First-principles data

LaCd2ZnP3 [Cmcm] by PBEsol → total magnetic moment per atom 0.0 μB per atom
As2SeS2 [P21/c] by r2SCAN+rVV10 → total magnetic moment per atom 0.0 μB per atom
Lu3ZrN4 [C2/m] by r2SCAN → total magnetic moment per atom 0.0 μB per atom
cubic CoV₆Si [Pm3̄, #200] by r2SCAN → total magnetic moment per atom 0.0 μB per atom
cubic calcium carbide [Pa3̄, #205] by HSE06 → total magnetic moment per atom 0.0 μB per atom
orthorhombic bismuth vanadate [Pnc2, #30] by r2SCAN → total magnetic moment per atom 0.0 μB per atom
hexagonal CrSc₂C₃ [P6₃/mmc, #194] by PBEsol (remark: the magnetic order is undecided) → total magnetic moment per atom 0.0 μB per atom
CsMgF3 [Pm-3m] by HSE06 → total magnetic moment per atom 0.0 μB per atom
BiTaO4 [P-1] by r2SCAN+rVV10 → total magnetic moment per atom 0.0 μB per atom
rhombohedral Al₃CoO₆ [R3, #146] by r2SCAN+rVV10 → total magnetic moment per atom 0.0 μB per atom
cubic Sn₃MgSb₃Te [Pm3̄m, #221] by r2SCAN+rVV10 → total magnetic moment per atom 0.0 μB per atom
YMg3Sb5Se6S6 [Cm] by r2SCANh → total magnetic moment per atom 0.0 μB per atom
YZr2Pt2AuSb4 [Cc] by HSEsol → total magnetic moment per atom 0.0 μB per atom
Hf3ZrO8 [I-42m] by r2SCAN → total magnetic moment per atom 0.0 μB per atom
tetragonal AlTlGe₂O₆ [I4₁/a, #88] by r2SCAN → total magnetic moment per atom 0.0 μB per atom
tetragonal carbon disulfide [I4̄2d, #122] by HSE06 → total magnetic moment per atom 0.0 μB per atom
Ni₃Ta₂Si Laves phase by r2SCAN → total magnetic moment per atom 0.5 μB per atom
cubic AlLiRb₂F₆ [Fm3̄m, #225] by r2SCAN → total magnetic moment per atom 0.0 μB per atom
trigonal Re₃MoB₄ [P3̄m1, #164] by r2SCAN → total magnetic moment per atom 0.0 μB per atom
CdRe2O8 [P-3m1] by optB86b-vdW → total magnetic moment per atom 0.0 μB per atom
cubic AlZn₁₂K [Fm3̄c, #226] by r2SCAN → total magnetic moment per atom 0.0 μB per atom
hexagonal BeB₂CN₄ [P6̄, #174] by HSE06 → total magnetic moment per atom 0.0 μB per atom
rhombohedral PbLi₄Te₃ [R3̄m, #166] by r2SCAN+rVV10 → total magnetic moment per atom 0.0 μB per atom
rhombohedral HfGeSe₃ [R3m, #160] by r2SCAN+D4 → total magnetic moment per atom 0.0 μB per atom